First-principles data

At the evGW0@r²SCAN level, RbNaCaH4 (I4mm) shows a calculated E$_{gap}$ of 6.15 eV.
According to HSE, Ba3HfSn2O9 (P-3m1) has a calculated E$_{gap}$ of 4.33 eV.
At the PBEsol0 level, barium zirconium lead oxide (Ba$_{2}$ZrPbO$_{6}$) (Fm$\bar{3}$m) (+1% [111] uniaxial strain) shows a calculated min. direct gap of 4.538 eV.
According to r²SCAN, ZrSiO4 (I41/amd) (+4.5% biaxial strain in the (110) plane, other dimensions held) has a total (electronic + ionic) dielectric constant of 18.4. In experiments on unstrained ZrSiO4 (zircon, I41/amd), the static permittivity is 12 (ceramic, approximate value).